rhombohedral ordered PbS0.2Te0.8 (R-3m, No. 166), (11-20) facet, film thickness 4.5 Å by rSCAN -> conduction band minimum below the vacuum level 3.5 eV
hexagonal SrIn2N2 (P63/mmc, No. 194), (11-20) facet, film thickness 7.0 Å by DFT-HSE06 -> conduction band minimum below the vacuum level 2.6 eV
tetragonal Ca4BiTe2Br (I4/mmm, No. 139), (100) facet, film thickness 6.3 Å by rev-vdW-DF2 -> conduction band minimum below the vacuum level 2.9 eV
trigonal CdZn2STe2 (P3m1, No. 156), (11-20) facet, film thickness 4.2 Å by DFT-r2SCAN -> conduction band minimum below the vacuum level 3.1 eV
GeP (P-3m1), sheet, 2 layers by rev-vdW-DF2 -> conduction band minimum below the vacuum level 4.8 eV
tetragonal Li2AgAsS4 (I-42m, No. 121), (100) facet, film thickness 8.3 Å by DFT-PBEsol -> conduction band minimum below the vacuum level 4.9 eV
monoclinic ordered InGa0.5Al0.5Se3 (C2/c, No. 15), (001) facet, film thickness 5.3 Å by DFT-HSE06 -> conduction band minimum below the vacuum level 3.7 eV
rhombohedral InNbO3 (R-3, No. 148), two-dimensional structure, thickness 1 layer by rVV10 -> conduction band minimum below the vacuum level 3.1 eV
ScAlO3 (P21/m), (010) surface, 11.3 Å film by DFT-r2SCAN -> conduction band minimum below the vacuum level 1.4 eV
monoclinic GdCuS2 (P21/c, No. 14), (110) facet, film thickness 9.3 Å by DFT-r2SCAN -> conduction band minimum below the vacuum level 3.1 eV
trigonal BaMoSbO6 (P312, No. 149), (11-20) facet, film thickness 10.8 Å by r²SCAN+D3(BJ)-ATM -> conduction band minimum below the vacuum level 4.4 eV
α-SnO (P4/nmm, No. 129), two-dimensional structure, thickness 1 layer by r²SCAN+D3(BJ) -> conduction band minimum below the vacuum level 2.4 eV; vs experimental value: SnO (P4/nmm): electron affinity 3.8 eV (printed film about 4 nm thick, UPS)